First-principles data

## Cl loss from SiCl3OH* to give SiCl2OH* and Cl* on the Si-terminated (110) facet of Mo3Si already carrying 11.8 O adatoms per nm², A = 1.35 nm²
rev-vdW-DF2 results
remark: the layer has a lower arrangement that the search missed; the surface itself rearranges
breaking Si-Cl bond distance at the TS: 2.57 Å
imaginary frequency of the transition state (magnitude, rigid slab): 89 1/cm
net Bader charge of the adsorbate at the transition state: -0.21 e
ZPE correction to Ea,fwd: -0.03 eV

## elementary step SiH3Cl* → SiH3* + Cl* on the F-precovered (5.1 per nm²) Si-terminated PtSi(011) surface, axes b < a < c, A = 1.58 nm²
rev-vdW-DF2 results
breaking Si-Cl bond distance at the TS: 2.50 Å
imaginary frequency of the transition state (magnitude, rigid slab): 198 1/cm
net Bader charge of the adsorbate at the transition state: -0.01 e
ZPE correction to Ea,fwd: -0.01 eV

## the reaction Si2Cl6* → SiCl2SiCl3* + Cl* on Si-terminated C54-TiSi2(111) precovered with 8.8 Br per nm², 1.36 nm² cell
rev-vdW-DF2 results
remark: the layer has a lower arrangement that the search missed; the barrier may be too high, as the path starts above the reactants' lowest state; the surface itself rearranges; counts from the reactant's rearranged layer; the top may be too high, as its layer is in a higher form than the reactant's; the search may have missed a lower arrangement of the layer; may include a further rebuilding of the surface; the layer is metastable; the barrier may be too low, as DFT didn't follow the whole path
breaking Si-Cl bond distance at the TS: 3.10 Å
imaginary frequency of the transition state (magnitude, rigid slab): 27 1/cm
net Bader charge of the adsorbate at the transition state: -0.69 e
ZPE correction to Ea,fwd: -0.03 eV